Calculated properties

amorphous In-Zn mixed oxide with a molar In-to-Zn ratio of 1:3, Zn atom (bonded to 4 O; 3.62 Å from the defect) at an O vacancy with one H 3.4 Å away (charge -1; as H on metal; the missing O was bonded to 3 In and 1 Zn; the metals nearest to the vacant site are In at 1.7 Å, Zn at 2.0 Å, Zn at 2.2 Å, Zn at 2.7 Å and Zn at 3.0 Å) / DFT-r2SCAN (remark: such values missed their lab check; a learned potential made the glass; it may ionize in a larger cell; metals trap two of the electrons, and in HSE06 such forms are almost never as stable as charge +1) / C_Q(⁶⁷Zn) 13.2 MHz / electric-field-gradient (EFG) asymmetry η 0.79
a-InGaZnO (In:Ga:Zn = 1:3:6), Zn atom (bonded to 4 O; to 5 O without the defect; 3.68 Å from the defect) at an O vacancy with one H 3.7 Å away (charge -1; as H on metal; the missing O was bonded to 1 Ga and 3 Zn; the metals nearest to the vacant site are Ga at 1.3 Å, Ga at 1.7 Å, Zn at 2.3 Å, Zn at 3.3 Å and Zn at 3.4 Å) / LAK on r2SCAN geometries (remark: such values missed their lab check; a learned potential made the glass; metals trap two of the electrons, and in HSE06 such forms are almost never as stable as charge +1) / C_Q(⁶⁷Zn) 44.2 MHz
a-InGaZnO (In:Ga:Zn = 2:1:3), Zn atom (bonded to 4 O at 1.92 to 2.08 Å), defect-free, quenched sample 4 / r2SCAN with semicore states (remark: such values missed their lab check; a learned potential made the glass) / C_Q(⁶⁷Zn) 21.0 MHz
amorphous Ga-Zn oxide (Ga:Zn = 1:5), Zn atom (bonded to 4 O; 2.79 Å from the defect) at interstitial H (charge -1; as H on metal; nearest metals Zn at 1.8 Å, Zn at 1.8 Å, Zn at 2.6 Å, Zn at 2.8 Å and Zn at 2.8 Å) / HSE06 on r2SCAN geometries (remark: such values missed their lab check; a learned potential made the glass; usually not the lowest form at this charge) / C_Q(⁶⁷Zn) -23.6 MHz
a-InGaZnO (In:Ga:Zn = 5:1:3), Zn atom (bonded to 4 O; 2.74 Å from the defect) at interstitial H (charge -1; as a hydroxyl; nearest metals Zn at 2.3 Å, Zn at 2.4 Å, In at 2.5 Å, Zn at 2.7 Å and Ga at 2.8 Å) / HSE06 on r2SCAN geometries (remark: such values missed their lab check; a learned potential made the glass; the structure isn't a minimum in HSE06; it may ionize in a larger cell; metals trap two of the electrons, and in HSE06 such forms are almost never as stable as charge +1; includes a lasting rearrangement of the glass) / C_Q(⁶⁷Zn) -22.9 MHz
amorphous Ga-Zn mixed oxide with a molar Ga-to-Zn ratio of 1:2, Zn atom (bonded to 5 O; 3.62 Å from the defect) at an O vacancy holding one H (charge -1; as H on metal; the missing O was bonded to 1 Ga and 3 Zn; nearest metals Ga at 1.7 Å, Zn at 1.9 Å, Zn at 2.1 Å, Zn at 2.3 Å and Ga at 3.5 Å) / HSE06 on r2SCAN geometries (remark: such values missed their lab check; a learned potential made the glass; metals trap two of the electrons, and in HSE06 such forms are almost never as stable as charge +1) / C_Q(⁶⁷Zn) -12.4 MHz
a-InGaZnO (In:Ga:Zn = 1:1:4), Zn atom (bonded to 4 O; 2.95 Å from the defect) at interstitial H (charge -1; as H on metal; nearest metals Zn at 1.6 Å, Zn at 1.8 Å, Zn at 2.7 Å, Zn at 3.0 Å and Ga at 3.1 Å) / HSE06 on r2SCAN geometries (remark: such values missed their lab check; a learned potential made the glass; usually not the lowest form at this charge) / C_Q(⁶⁷Zn) -14.6 MHz
amorphous In-Zn mixed oxide with a molar In-to-Zn ratio of 1:2, Zn atom (bonded to 4 O; 3.98 Å from the defect) at an O vacancy (charge +2; the missing O was bonded to 2 In and 2 Zn; nearest metals In at 2.4 Å, Zn at 2.5 Å, Zn at 2.7 Å, In at 2.8 Å and Zn at 2.9 Å) / HSE06 on r2SCAN geometries (remark: such values missed their lab check; a learned potential made the glass; includes a lasting rearrangement of the glass) / C_Q(⁶⁷Zn) 22.6 MHz
amorphous In-Zn mixed oxide with a molar In-to-Zn ratio of 2:1, Zn atom (neighbours O at 1.93, 1.99 and 2.04 Å; H at 1.62 Å; nearest metal Zn at 2.81 Å; 1.62 Å from the defect) at an O vacancy holding one H (charge +1; as H on metal; the missing O was bonded to 2 In and 2 Zn; nearest metals Zn at 1.8 Å, Zn at 2.0 Å, In at 2.1 Å, In at 3.0 Å and In at 3.7 Å) / DFT-r2SCAN (remark: such values missed their lab check; a learned potential made the glass; includes a lasting rearrangement of the glass) / C_Q(⁶⁷Zn) 34.9 MHz / electric-field-gradient (EFG) asymmetry η 0.48
a-InGaZnO (In:Ga:Zn = 2:1:2), Zn atom (neighbours O at 1.93, 1.96 and 2.05 Å; H at 1.64 Å; nearest metal In at 2.91 Å; 1.64 Å from the defect) at an O vacancy holding two H (charge 0; as two H on metals; the missing O was bonded to 3 In and 1 Zn; nearest metals In at 2.0 Å, Zn at 2.1 Å, In at 2.2 Å, In at 2.3 Å and Zn at 3.6 Å) / HSE06 on r2SCAN geometries (remark: such values missed their lab check; a learned potential made the glass) / C_Q(⁶⁷Zn) 23.8 MHz / electric-field-gradient (EFG) asymmetry η 0.09
amorphous In-Zn mixed oxide with a molar In-to-Zn ratio of 1:5, Zn atom (bonded to 4 O at 1.93 to 2.28 Å), defect-free, quenched sample 4 / LAK on r2SCAN geometries (remark: such values missed their lab check; a learned potential made the glass) / C_Q(⁶⁷Zn) 25.6 MHz
a-InGaZnO (In:Ga:Zn = 1:1:2), Zn atom (neighbours O at 1.97, 1.99 and 2.00 Å; H at 1.58 Å; nearest metal Zn at 2.91 Å; 1.58 Å from the defect) at an O vacancy holding one H (charge -1; as H on metal; the missing O was bonded to 1 In, 1 Ga and 2 Zn; nearest metals In at 1.7 Å, Zn at 2.1 Å, Zn at 2.2 Å, Ga at 2.6 Å and Ga at 3.5 Å) / HSE06 on r2SCAN geometries (remark: such values missed their lab check; a learned potential made the glass; metals trap two of the electrons, and in HSE06 such forms are almost never as stable as charge +1) / C_Q(⁶⁷Zn) -19.6 MHz / electric-field-gradient (EFG) asymmetry η 0.23
amorphous Ga-Zn mixed oxide with a molar Ga-to-Zn ratio of 2:1, Zn atom (bonded to 4 O at 1.92 to 1.96 Å), defect-free, quenched sample 5 / r2SCAN with semicore states (remark: such values missed their lab check; a learned potential made the glass) / C_Q(⁶⁷Zn) -6.4 MHz
a-InGaZnO (In:Ga:Zn = 3:2:1), Zn atom (bonded to 4 O; to 5 O without the defect; 2.44 Å from the defect) at an O vacancy (charge +2; the missing O was bonded to 1 In, 2 Ga and 1 Zn; nearest metals In at 2.3 Å, Zn at 2.4 Å, Ga at 2.6 Å, Ga at 2.7 Å and Ga at 3.1 Å) / LAK on r2SCAN geometries (remark: such values missed their lab check; a learned potential made the glass) / C_Q(⁶⁷Zn) -23.0 MHz
non-crystalline InGaZnO4 formed by cooling at 3 kelvin per picosecond, Zn atom (with a share of the trapped electrons; neighbours O at 1.96, 2.21 and 2.31 Å; nearest metal Zn at 2.53 Å; 1.57 Å from the defect) at an O vacancy with one H 3.4 Å away (charge -1; as H on metal; the missing O was bonded to 2 Ga and 2 Zn; the metals nearest to the vacant site are Zn at 1.3 Å, Zn at 1.6 Å, Ga at 2.3 Å, In at 2.8 Å and Ga at 3.2 Å) / DFT-r2SCAN (remark: such values missed their lab check; a learned potential made the glass; it may ionize in a larger cell; metals trap two of the electrons, and in HSE06 such forms are almost never as stable as charge +1) / C_Q(⁶⁷Zn) -29.3 MHz / electric-field-gradient (EFG) asymmetry η 0.21
amorphous In-Ga-Zn oxide (In:Ga:Zn = 1:4:1), Zn atom (bonded to 4 O and 1 H; to 5 O without the defect; 1.84 Å from the defect) at interstitial H (charge -1; as H on metal; nearest metals Ga at 1.7 Å, Zn at 1.8 Å, Ga at 2.8 Å, Ga at 3.0 Å and Ga at 3.1 Å) / HSE06 on r2SCAN geometries (remark: such values missed their lab check; a learned potential made the glass; usually not the lowest form at this charge) / C_Q(⁶⁷Zn) -27.5 MHz
amorphous Ga-Zn mixed oxide with a molar Ga-to-Zn ratio of 5:1, Zn atom (bonded to 5 O; 3.92 Å from the defect) at an O vacancy holding two H (charge 0; as two H on metals; the missing O was bonded to 3 Ga; nearest metals Ga at 1.9 Å, Ga at 2.1 Å, Ga at 2.6 Å, Ga at 3.0 Å and Ga at 3.4 Å) / DFT-r2SCAN (remark: such values missed their lab check; a learned potential made the glass) / C_Q(⁶⁷Zn) -10.9 MHz / electric-field-gradient (EFG) asymmetry η 0.25
amorphous In-Zn mixed oxide with a molar In-to-Zn ratio of 5:1, Zn atom (bonded to 4 O; 3.41 Å from the defect) at an O vacancy with one H 3.4 Å away (charge -1; as H on metal; the missing O was bonded to 3 In and 1 Zn; the metals nearest to the vacant site are In at 1.7 Å, In at 2.0 Å, In at 2.4 Å, In at 2.5 Å and Zn at 3.7 Å) / DFT-r2SCAN (remark: such values missed their lab check; a learned potential made the glass; the structure isn't a minimum in HSE06; it may ionize in a larger cell; metals trap two of the electrons, and in HSE06 such forms are almost never as stable as charge +1) / C_Q(⁶⁷Zn) 22.8 MHz / electric-field-gradient (EFG) asymmetry η 0.83
amorphous Ga-Zn mixed oxide with a molar Ga-to-Zn ratio of 1:1, Zn atom (bonded to 4 O at 1.88 to 2.06 Å), defect-free, quenched sample 8 / r2SCAN with semicore states (remark: such values missed their lab check; a learned potential made the glass; the sign means little, as η is near 1) / C_Q(⁶⁷Zn) 28.7 MHz
a-InGaZnO (In:Ga:Zn = 1:2:1), Zn atom (bonded to 4 O at 1.92 to 2.03 Å), defect-free, quenched sample 8 / LAK on r2SCAN geometries (remark: such values missed their lab check; a learned potential made the glass; the sign means little, as η is near 1) / C_Q(⁶⁷Zn) -17.3 MHz